Simulation summary

Rb2LiAsS4 (space group I-42m, tetragonal)
functional: DFT-HSE06
calculated smallest direct band-gap energy E$_{g}$,dir: 3.37 eV

Sc2CF2 (space group R-3m)
functional: r2SCAN+rVV10
heat of formation: -2.72 eV per atom

K$_{2}$NaYF$_{6}$ (space group Fm$\bar{3}$m)
functional: DFT-HSE06
calculated smallest direct band-gap energy E$_{g}$,dir: 8.58 eV

BaSrCu$_{5}$O$_{8}$ (space group Pmmm)
functional: DFT-r2SCAN
total magnetic moment per atom: 0.00 Bohr magnetons per atom

YCuSe$_{2}$ (space group P3m1)
functional: DD-r2SCANH with spin-orbit coupling
difference between the lowest direct and fundamental band gaps (E$_{dir}$ − E$_{g}$) in DD-r2SCANH: 0.51 eV

Pb2MnTeO6 (space group C2/m)
functional: r2SCAN+U
heat of formation: -1.50 eV per atom

Lu$_{3}$O$_{4}$F (space group C2/c)
functional: DFT-HSE06
calculated E$_{gap}$: 3.83 eV

TeO2 (space group Pnma)
functional: r2SCAN+D4
total magnetic moment per atom: 0.00 Bohr magnetons per atom

RbBBrF$_{3}$ (space group Pmn2$_{1}$)
functional: DD-r2SCANH with spin-orbit coupling
calculated E$_{gap}$: 9.19 eV

IrAsTe (space group P213)
functional: DFT-r2SCAN
bulk modulus B$_{0}$: 152 GPa

Fe4Co3Ga (space group Im-3m)
functional: DFT-r2SCAN
mean atomic volume: 11.9 A^3/atom

Th$_{2}$Ru$_{3}$Os$_{3}$B$_{2}$ (space group R$\bar{3}$m)
functional: DFT-r2SCAN
heat of formation: -0.39 eV per atom